{"compound": "4H-SiC", "system": "Sc substitutional on Si paired with a Ti substitutional on Si, 4H polytype, charge 0, spin 1/2, on the quasi-cubic site of Si and the quasi-cubic site of Si, about C1 symmetry, nucleus: C with 4 Si at 1.87 to 1.90 Å, 2.8 Å from the atom with the most spin, the higher in isotropic coupling's size of 2 such", "method": "HSE", "isotropic ¹³C hyperfine coupling a [MHz]": 15.8, "axial ¹³C hyperfine coupling b (A∥ = a + 2b) [MHz]": 7.97, "net spin on the atom (in its Voronoi cell) [electrons]": 0.071, "net s spin on the atom (in its PAW sphere) [electrons]": 0.004, "net p spin on the atom (in its PAW sphere) [electrons]": 0.042}
{"compound": "C", "space_group": "Fd-3m, no. 227", "system": "Ge on a lattice site paired with Mg on a lattice site, charge -1, spin 1/2, about Cs symmetry, nucleus: C with 4 C at 1.55 to 1.58 Å, 2.56 Å from the atom with the most spin, mean of 2 alike", "method": "HSE", "isotropic ¹³C hyperfine coupling a [MHz]": 18.9, "axial ¹³C hyperfine coupling b (A∥ = a + 2b) [MHz]": 1.41, "net spin on the atom (in its Voronoi cell) [electrons]": 0.012, "net s spin on the atom (in its PAW sphere) [electrons]": 0.003, "net p spin on the atom (in its PAW sphere) [electrons]": 0.006}